First-principles data

* orthorhombic ZrSnO$_4$ (zirconium tin oxide) (Cmmm, No. 65), -3% biaxial strain parallel to (010), zero out-of-plane strain: DFT-PBEsol (remark: without LO-TO splitting) highest optical phonon frequency at Γ 827 cm⁻¹
* monoclinic ordered Hf$_3$Ta$_{0.5}$Nb$_{0.5}$C$_4$ (C2/m, No. 12), (001) biaxial strain, ε = -1.5%: SevenNet-0 (machine-learned potential) strain energy 7.770 meV per atom, mean in-plane stress σ$_∥$ (positive = tensile) -6.898 GPa
* CuAu-ordered Ga$_{0.5}$Al$_{0.5}$N (P$\bar{4}$m2, No. 115): DFT-r2SCAN ΔE$_f$ -1.2 eV per atom
* orthorhombic HfCrN$_2$ (hafnium chromium nitride) (Imm2, No. 44), constrained to the HfMoN$_2$ lattice: DFT-PBE magnetic moment 0.5 μ_B/atom
* ZnBi (Pbca): DFT-PBEsol mean density of states in a window of roughly ±0.4 eV centred on E$_F$ 0.151 states/eV per atom
* delafossite PdCoO$_2$, uniaxial strain ε = -1.5% along [11$\bar{2}$0]: PW91 ⟨v$_F$⟩ 4.580 10⁵ m/s
* rhombohedral CdBe$_3$SSe$_3$ (R3m, No. 160): DFT-PBEsol mean atomic volume 19 Å³ per atom
* CuPt-ordered Ga$_{0.5}$Al$_{0.5}$As (R3m, No. 160): PET-OMAD-S (machine-learned potential) C$_{44}$ 24.61 GPa
* trigonal ScBi$_3$O$_6$ (scandium bismuth oxide) (P$\bar{3}$m1, No. 164): DFT-PBE hole effective mass m$_h$* harmonically averaged over directions 1.621 mₑ
* rhombohedral GaAlO$_3$ (gallium aluminum oxide) (R3c, No. 161), at 2.5 gigapascals: PET-MAD-S 1.6 (machine-learned potential) (remark: without LO-TO splitting) highest optical phonon frequency at Γ 729 cm⁻¹
* tetragonal Ta$_4$WC$_5$ (tantalum tungsten carbide) (I4/m, No. 87), uniaxial strain ε = +4.5% along [001]: PET-OMAD-S (machine-learned potential) mean atomic volume 11 Å³ per atom
* HoSb (Fm-3m): DFT-r2SCAN mean density of states in a window of roughly ±0.2 eV centred on E$_F$ 0.481 states/eV per atom, ⟨v$_F$⟩ 1.174 10⁵ m/s, spin polarization near E$_F$ -72.06 %, highest spin magnetic moment among all atomic sites 3.826 Bohr magnetons [lab value: ordered moment = 9.3 μB (for Ho)]